Task: estimate the r2SCAN result for MgS4TeZn4 (R3m) (lattice parameters set to CdZn4S4Te values).
Answer: mean distance to the nearest neighbour 2.394 Å and mean distance from the Mg site to its 4 nearest neighbours 2.453 Å

Q: What does r2SCAN give for CGe4Si5 (R3m) (under uniaxial strain of -3% in the [0001] direction, other dimensions fixed)?
A: The mean distance to the nearest neighbour is 2.227 Å, the shortest distance from Ge to its first shell of neighbours is 2.322 Å and the longest distance from Ge to its first shell of neighbours is 2.342 Å.

Task: estimate the r2SCAN result for GeSn2 (P3m1) (under uniaxial strain of +4.5% in the [0001] direction, other dimensions fixed).
Answer: mean distance to the nearest neighbour 2.733 Å, shortest distance from Sn to its first shell of neighbours 2.722 Å and longest distance from Sn to its first shell of neighbours 2.929 Å

Task: estimate the r2SCAN result for BaCaTe3Zn (Cmcm) (+4.5% shear, axes [001] and [100]).
Answer: mean distance to the nearest neighbour 2.887 Å, shortest distance from Zn to its first shell of neighbours 2.638 Å and longest distance from Zn to its first shell of neighbours 2.773 Å

Task: estimate the r2SCAN result for AuGeSrZn2 (I4mm) (lattice parameters set to CaAuZn2Ge values).
Answer: mean distance to the nearest neighbour 2.667 Å and mean distance from the Sr site to its 16 nearest neighbours 3.344 Å

Task: estimate the HSE06 result for Li5O5V (C2/m) (lattice parameters set to Li5NbO5 values).
Answer: mean distance to the nearest neighbour 1.933 Å and mean distance from the V site to its 6 nearest neighbours 1.907 Å

Q: What does PBEsol give for CrRu5 (Cmmm)?
A: The mean distance to the nearest neighbour is 2.631 Å, the lattice constant a is 3.740 Å, the lattice constant c is 3.738 Å and the mean distance from the Ru site to its 12 nearest neighbours is 2.647 Å.

Task: estimate the r2SCAN result for Mg2SSe4TeZn4 (C2/m) (lattice parameters set to Mg2Cd4TeSSe4 values).
Answer: mean distance to the nearest neighbour 2.642 Å and mean distance from the Zn site to its 6 nearest neighbours 2.814 Å

Task: estimate the PBEsol result for AgH3Rb (I4/mmm) (lattice parameters set to KAgH3 values).
Answer: mean distance to the nearest neighbour 1.936 Å and mean distance from the Rb site to its 12 nearest neighbours 2.839 Å

Q: What does r2SCAN give for zinc-blende ZnO (under uniaxial strain of +4.5% in the [001] direction, other dimensions fixed)?
A: The mean distance to the nearest neighbour is 2.006 Å, the shortest distance from O to its first shell of neighbours is 2.006 Å and the longest distance from O to its first shell of neighbours is 2.006 Å.

Q: What does r2SCAN give for Ga2MgS3Se (P1) (lattice parameters set to CdGa2S3Se values)?
A: The mean distance to the nearest neighbour is 2.335 Å and the mean distance from the Mg site to its 4 nearest neighbours is 2.509 Å.

Q: What does r2SCAN give for InO2Ti4Zn (P-6m2) ((10-10) biaxial strain, ε∥ = +2.4%, ε⊥ = 0)?
A: The mean distance to the nearest neighbour is 2.316 Å, the shortest distance from Zn to its first shell of neighbours is 2.832 Å and the longest distance from Zn to its first shell of neighbours is 3.089 Å.